Calculated properties

r2SCAN meta-GGA predicts that Co₂FePt [I4̄m2] has a nearest-neighbour spacing d(Co–Co) of 2.60 Å, a minimum iron–cobalt bond distance d_min of 2.60 Å and a minimum iron–platinum bond distance d_min of 2.60 Å.

r2SCAN meta-GGA predicts that Sr2Pb3 [P4/mbm] has a nearest-neighbour spacing d(Pb–Pb) of 3.04 Å and a minimum strontium–lead bond distance d_min of 3.42 Å.

r2SCAN meta-GGA predicts that Zr3Cu2Al [P4/mmm] has a zirconium 4d occupation number per atom of 3.2, an occupied Zr 4d band center relative to the Fermi level of -1.91 eV, a copper 3d occupation number per atom of 9.6, an occupied Cu 3d band center relative to the Fermi level of -3.37 eV, an aluminum 3p occupation number per atom of 2.3 and an occupied Al 3p band center relative to the Fermi level of -2.57 eV.

r2SCAN meta-GGA gives Al₃GaRh₂Sc₂ [Cm] an average Bader volume of Sc of 11.5 Å3, an average Bader volume of Rh of 29.6 Å3, an average Bader volume of Ga of 18.8 Å3 and an average Bader volume of Al of 11.3 Å3.

r²SCAN+rVV10 gives F₁₀Hg₃Nb₂O₄S [Fdd2] a conduction-band effective mass of 3.90 mₑ.

r2SCAN meta-GGA predicts that Ba₂NpO₆Ti [Fm3̄m] has a formation energy of -3.41 eV/atom.

r²SCAN+rVV10 predicts that AgBa₂GaN [P2₁/m] has a Vzz at the N nucleus of -0.63 ×10²¹ V/m², a nitrogen electric field gradient (EFG) asymmetry parameter of 0.63, a magnitude of the N quadrupole coupling constant of 0.312 MHz and a position of the highest-frequency peak in the nitrogen NQR spectrum of 0.283 MHz.

r2SCAN meta-GGA predicts that LiSc2MgHg4 [R-3m] has a scandium 3d occupation number per atom of 2.3, an occupied Sc 3d band center relative to the Fermi level of -1.68 eV, a mercury 5d occupation number per atom of 9.9 and an occupied Hg 5d band center relative to the Fermi level of -7.83 eV.

r²SCAN+U gives FeK₃O₁₂S₃ [R3̄] a minimum sulfur–oxygen bond distance d_min of 1.45 Å, a minimum iron–oxygen bond distance d_min of 2.01 Å and a minimum potassium–oxygen bond distance d_min of 2.67 Å.

r²SCAN+rVV10 gives NaPb2CeS4 [P2/m] an electron DOS mass mde of 4.4 mₑ, an effective density of states in the conduction band at 300 K of 2.3e+20 cm^-3, an energy separation to the next conduction band of the same spin of 0.01 eV, a hole density-of-states effective mass of 17 mₑ, an effective density of states at the valence band edge at 300 K of 1.8e+21 cm^-3 and an energy separation to the next valence band of the same spin of 0.00 eV.

r2SCAN meta-GGA gives Al₂Fe₂IrMn₂Ni [P4̄m2] a resistivity × MFP, worst axis of 100 ×10⁻¹⁶ Ω m².

r²SCAN+rVV10 gives Al₂Br₈KNa [R3̄] a potassium 3p occupation number per atom of 6.0, an occupied K 3p band center relative to the valence band maximum of -12.24 eV, an aluminum 3p occupation number per atom of 1.6, a bromine 4p occupation number per atom of 5.5 and an occupied Br 4p band center relative to the valence band maximum of -1.25 eV.

r2SCAN meta-GGA gives CoMnZn [P3m1] a minimum cobalt–zinc bond distance d_min of 2.52 Å and a minimum manganese–cobalt bond distance d_min of 2.52 Å.

HSE06 hybrid DFT predicts that Ga₂MgTe₄ [R3̄m] has a theoretical lowest direct bandgap of 0.64 eV, a theoretical SOC-corrected band gap of 0.36 eV and a theoretical minimum vertical band gap in the presence of SOC of 0.36 eV.

r2SCAN meta-GGA predicts that Cu₄Ni₃ [I4/mmm] has a bulk modulus B0 of 187 GPa.

r2SCAN meta-GGA predicts that CrIr₂Ti₃ [P4/mmm] has a titanium 3d occupation number per atom of 2.8, an occupied Ti 3d band center relative to the Fermi level of -2.61 eV, a chromium 3d occupation number per atom of 5.3, an occupied Cr 3d band center relative to the Fermi level of -1.53 eV, an iridium 5d occupation number per atom of 8.0 and an occupied Ir 5d band center relative to the Fermi level of -4.03 eV.

r2SCAN meta-GGA gives Rh5SnAs [P4/mmm] a ħω_p of 4.29 eV, an rms Fermi velocity ⟨v_F²⟩^(1/2) of 3.44 ×10⁵ m/s, an interconnect figure of merit ρλ of 10.1 ×10⁻¹⁶ Ω m², an ωp,min of 4.12 eV, a maximum plasma energy ħω_p of 4.60 eV and a resistivity scaling figure of merit ρλ for the best axis of 8.46 ×10⁻¹⁶ Ω m².

r²SCAN+U gives CoCrO₆Ru [P4₂nm] a magnitude of the Cr quadrupole coupling constant of 17.6 MHz, a position of the highest-frequency peak in the chromium NQR spectrum of 9.58 MHz, a Vzz at the Ru nucleus of 20.7 ×10²¹ V/m², a ruthenium electric field gradient (EFG) asymmetry parameter of 0.51, a magnitude of the Ru quadrupole coupling constant of 230 MHz and a position of the highest-frequency peak in the ruthenium NQR spectrum of 65.9 MHz.

r²SCAN+rVV10 predicts that BiK₂PuSe₄ [P2/m] has a formation energy of -1.38 eV/atom.

r2SCAN meta-GGA gives CrMo₆Nb [Amm2] a net magnetization of 0.09 μB/atom.

r²SCAN+rVV10 predicts that BrH₂I₃Pu₂ [P3m1] has an electron eff. mass (ab plane) of 12 mₑ.

r2SCAN meta-GGA predicts that As₂RuTi₆ [P6̄2m] has a real dielectric function ε1(633 nm) of -3.7 and an imaginary permittivity ε″ at 633 nm of 24.

r2SCAN meta-GGA predicts that La2W2N5 [P4/mmm] has a bulk modulus B0 of 213 GPa.

r2SCAN meta-GGA gives Al₂LaY₃ [Pmc2₁] a ħω_p of 1.85 eV, an rms Fermi velocity ⟨v_F²⟩^(1/2) of 2.10 ×10⁵ m/s, an interconnect figure of merit ρλ of 31.6 ×10⁻¹⁶ Ω m², an ωp,min of 1.69 eV, a maximum plasma energy ħω_p of 2.06 eV and a resistivity scaling figure of merit ρλ for the best axis of 28.1 ×10⁻¹⁶ Ω m².